bixbyite In2O3 (No. 206), Se replacing O (SeO), charge +1, spin 1/2, about C1 symmetry, nucleus: In with 6 O at 2.12 to 2.25 Å, 3.51 Å from the atom with the most spin | r2SCAN on HSE06 geometries (remark: this charge is never the stable one) | quadrupole coupling eQVzz/h of ¹¹⁵In 107 MHz | net spin on the atom (in its Voronoi cell) -0.004 electrons